At the DFT (PBE) level, HfO<sub>8</sub>W<sub>3</sub> (space group C2/m, no. 12) shows a mean distance from the W site to its 6 nearest neighbours of 2.029 Å. According to DFT (PBEsol), C<sub>4</sub>TaV<sub>2</sub>W (space group C2/m, no. 12) has a mean distance from the W site to its 6 nearest neighbours of 2.163 Å. According to DFT (LDA), NbO<sub>8</sub>TiVW (space group Cm, no. 8) has a mean distance from the W site to its 6 nearest neighbours of 1.960 Å. According to DFT (PBEsol), S<sub>8</sub>Sn<sub>2</sub>VW (space group C2/m, no. 12) has a mean distance from the W site to its 6 nearest neighbours of 2.392 Å.